{"formula": "Li₂HfAs₂", "sg": "P3̄m1, No. 164", "xc": "r2SCAN+rVV10, from the Fermi surface", "average unscreened plasma frequency [eV]": 0.95}
{"formula": "Sc3TaN4", "sg": "Cmmm", "xc": "r2SCAN, from the Fermi surface", "average unscreened plasma frequency [eV]": 5.52}
{"formula": "Ta3Al", "sg": "Cmcm", "xc": "r2SCAN, from the Fermi surface", "average unscreened plasma frequency [eV]": 2.89}
{"formula": "Sc₂S", "sg": "P4/nmm, No. 129", "xc": "r2SCAN, from the Fermi surface", "average unscreened plasma frequency [eV]": 2.85}
{"formula": "MoAl₄", "sg": "Cm, No. 8", "xc": "r2SCAN, from the Fermi surface", "average unscreened plasma frequency [eV]": 2.04}
{"formula": "TaV3", "sg": "Fm-3m", "xc": "r2SCAN, from the Fermi surface", "average unscreened plasma frequency [eV]": 3.76}
{"formula": "SrInBi", "sg": "Pnma", "xc": "r2SCAN+rVV10, from the Fermi surface", "average unscreened plasma frequency [eV]": 1.39}
{"formula": "Hf₂CoIn", "sg": "P4/mmm, No. 123", "xc": "r2SCAN, from the Fermi surface", "average unscreened plasma frequency [eV]": 3.91}
{"formula": "TiV3", "sg": "Cmmm", "xc": "r2SCAN, from the Fermi surface", "average unscreened plasma frequency [eV]": 4.12}
{"formula": "KCo₄Sb₁₂", "sg": "Im3̄, No. 204", "xc": "r2SCAN, from the Fermi surface", "average unscreened plasma frequency [eV]": 1.62}
{"formula": "YRh", "sg": "Cmcm, No. 63", "xc": "r2SCAN+rVV10, from the Fermi surface", "average unscreened plasma frequency [eV]": 2.18}
{"formula": "Nb₃Se₂", "sg": "I4/mmm, No. 139", "xc": "r2SCAN, from the Fermi surface", "average unscreened plasma frequency [eV]": 4.14}
{"formula": "Sr2CoO4", "sg": "I4/mmm", "xc": "r2SCAN, from the Fermi surface", "average unscreened plasma frequency [eV]": 2.81}
{"formula": "Pt₃Au", "sg": "R3̄m, No. 166", "xc": "r2SCAN, from the Fermi surface", "average unscreened plasma frequency [eV]": 6.81}
{"formula": "AuCu3-type YIn3", "sg": "Pm-3m", "xc": "r2SCAN, from the Fermi surface", "average unscreened plasma frequency [eV]": 6.51}
{"formula": "Pt₃Cu₄Zn", "sg": "Immm, No. 71", "xc": "r2SCAN, from the Fermi surface", "average unscreened plasma frequency [eV]": 5.02}